TiS2, ultrathin sheet, in the HfS2 lattice | PBEsol | calculated band gap Eg 0.58 eV